Computed values

| Crystal | Symmetry | System | Method | Remark | Result |
|---|---|---|---|---|---|
| α-cristobalite SiO2(101) surface with 4.9 single silanols/nm² | - | etch step (*NH)(*O)2SiF + H2O(g) → (*NH)(*O)SiF(OH) + *OH (H2O breaking the Si-O back bond; NH in place of one of the site's O neighbours), 1.63 nm² cell | rev-vdW-DF2//r²SCAN+rVV10 | not checked against measurements | adsorption energy before reaction (negative if bound) -0.64 eV; reaction energy (from the separated reactants to the product) -0.02 eV; reaction energy (from the separated reactants to the product, at the best site found) -0.11 eV |
| Ru(0001) (clean surface) | - | reaction MoO2Cl2 → MoO2Cl* + Cl* at a full inhibitor layer of pyridine (bound by pyridine → pyridine*; 2.5 per nm²), 1.57 nm² cell, gas at 10 Pa | transition-state theory on r²SCAN+rVV10 | not checked against measurements; a lower path may exist; from a constrained structure, not a true saddle; the inhibitors move aside, over an unknown barrier; the top may be a constrained point on the way into the layer; with estimated vibrations | Arrhenius activation energy of the reaction from the adsorbed state (400 °C) 1.72 eV; log10 of the prefactor of the reaction from the adsorbed state in s⁻¹ (400 °C) 13.1; log10 of the rate constant of the reaction from the adsorbed state in s⁻¹ (400 °C) 0.2; log10 of the reverse rate constant in s⁻¹ (400 °C) -5.0; log10 of the reaction probability per collision (400 °C) -0.2 |
| neutral K atom interacting with a neutral Pt atom in vacuum | - | lowest electronic state found, relative to the separate atoms | scalar-relativistic CCSD(T) | not checked against measurements; lacks spin-orbit coupling, which matters here | interaction energy (1.6 Å apart) 7.725 eV; interaction energy (1.8 Å apart) 1.771 eV; interaction energy (2 Å apart) -0.543 eV; interaction energy (2.2 Å apart) -1.424 eV |
| bare Mo(110) slab | - | N atom (bonded to N, and to 3 Mo of the surface) of intact adsorbed N2O, coverage 0.89 per nm² | r²SCAN on r²SCAN+rVV10 geometries | at best metastable, as a reacted form is lower | Bader charge of N (ground state) -0.80 e; Bader charge of N (with the core hole, counting its charge) -0.87 e; adsorbate's gain of Bader electrons with the core hole (which overstates the charge transfer) 0.90 |
| gas-phase dissociation SiF2(OMe)⁺ → SiF(OMe) + F⁺ | - | - | ωB97M-V//ωB97X-D3(BJ) | not checked against measurements | dissociation energy at 0 K 13.96 eV |
| ZrSi2 | Cmcm, No. 63 | Al at the Si position, the 4c Si site whose nearest neighbor is Si at 2.60 Å | RPBE + defect scattering theory | not checked against measurements | residual resistivity in the dilute limit (averaged over directions) 4.16 μΩ cm per at.% |
| gaseous VF3 | - | name: vanadium trifluoride | ωB97M-V without VV10//ωB97X-D3(BJ) | - | dipole moment 0.68 D |
| amorphous InGaZnO4 of low density (4.75 g/cm³) | - | O atom (bonded to 1 In and 2 Zn; 3.35 Å from the defect) at interstitial H (charge +1; as a hydroxyl; nearest metals Ga at 2.4 Å, Zn at 2.5 Å, Zn at 2.7 Å, Zn at 2.7 Å and Zn at 3.2 Å) | HSE06 on r²SCAN geometries | such values missed their lab check; a learned potential made the glass | quadrupole coupling C_Q of ¹⁷O 4.91 MHz |